compound	system	method	result
the transition state of the gas-phase silylation Sc(Me-amd)Cp2 + SiH4 → Sc(Me-amd)(SiH3)Cp + CpH	singlet path; Me-amd: N,N'-dimethylacetamidinate	ωB97X-D3(BJ)	r(Sc–C) for the bond being broken 2.60 Å; Mayer bond order of the breaking Sc–C bond 1.00; r(H–Si) for the bond being broken 2.05 Å; Mayer bond order of the breaking H–Si bond 0.21; r_Sc–Si (forming bond) 2.79 Å; BO_Mayer(Sc–Si) of the forming bond 0.65
the gas-phase protolysis ScCp2Cl + HCOOH → Sc(HCOO)CpCl + CpH	-	ωB97X-D3(BJ)	first reactant's reacting Sc–C bond length 2.44 Å; Mayer bond order of the first reactant's reacting scandium–carbon bond 1.82; Hirshfeld charge of Sc in the first reactant 0.44 e; second reactant's reacting H–O bond length 0.97 Å; Mayer bond order (MBO) of the reactive H–O bond in the second reactant 0.95